With r²SCAN, we obtain for an O atom (bonded to 2 In and 2 Ga; 3.32 Å from the defect) at an O vacancy (charge +2; the missing O was bonded to 2 In and 1 Ga; nearest metals Ga at 2.6 Å, In at 2.6 Å, In at 2.8 Å, In at 3.2 Å and In at 3.4 Å) in amorphous In-Ga oxide (In:Ga = 2:1) (remark: not checked against measurements; a learned potential made the glass; includes a lasting rearrangement of the glass; without the cell's charged background, about 0.2 eV higher per unit of positive charge; with the core hole its sign may differ) an initial-state O 1s binding energy relative to the average for oxygen in the defect-free film of 0.26 eV and an initial-state ΔBE(O 1s) vs. the same atom without the defect of -0.13 eV.
Calculations on an O atom (bonded to 1 In and 2 Ga; 2.72 Å from the defect) at interstitial H (charge -1; as a hydroxyl; nearest metals Ga at 2.4 Å, Ga at 2.5 Å, Ga at 2.5 Å, In at 2.9 Å and Ga at 3.2 Å) in amorphous In-Ga oxide (In:Ga = 1:2) with r²SCAN (remark: not checked against measurements; a learned potential made the glass; metals trap two of the electrons, and in HSE06 such forms are almost never as stable as charge +1; without the cell's charged background, about 0.2 eV higher per unit of positive charge; with the core hole its sign may differ) yield an initial-state O 1s binding energy relative to the average for oxygen in the defect-free film of -0.41 eV and an initial-state ΔBE(O 1s) vs. the same atom without the defect of 0.06 eV.
With r²SCAN, we obtain for an O atom (bonded to 3 Ga; 3.91 Å from the defect) at interstitial H (charge +1; as a hydroxyl; nearest metals Ga at 2.4 Å, In at 2.6 Å, Ga at 2.7 Å, Ga at 2.9 Å and Ga at 3.0 Å) in a-In-Ga-O (cation ratio In:Ga = 1:5) (remark: not checked against measurements; a learned potential made the glass; without the cell's charged background, about 0.2 eV higher per unit of positive charge; with the core hole its sign may differ) an initial-state O 1s binding energy relative to the average for oxygen in the defect-free film of 0.42 eV and an initial-state ΔBE(O 1s) vs. the same atom without the defect of 0.12 eV.
Calculations on an O atom (bonded to 1 In and 2 Ga; 3.25 Å from the defect) at an O vacancy holding one H (charge +1; as H on metal; the missing O was bonded to 2 In and 1 Ga; nearest metals Ga at 1.7 Å, In at 2.2 Å, In at 2.3 Å, In at 3.6 Å and In at 3.7 Å) in a-In-Ga-O (cation ratio In:Ga = 1:1) with r²SCAN (remark: not checked against measurements; a learned potential made the glass; without the cell's charged background, about 0.2 eV higher per unit of positive charge; with the core hole its sign may differ) yield an initial-state O 1s binding energy relative to the average for oxygen in the defect-free film of 0.38 eV and an initial-state ΔBE(O 1s) vs. the same atom without the defect of 0.03 eV.